DFT results

crystal & symmetry & functional & computed band gap [eV] \\
\hline
Co1 Ga1 Ge1 & F-43m & r2SCAN & 0.00 \\
MgRuF6 & R-3 & HSE06 & 2.54 \\
B1 N3 Zr4 & Pm-3m & HSE06 & 0.00 \\
ordered FrI0.5Br0.5 & R-3m & HSE06 & 4.60 \\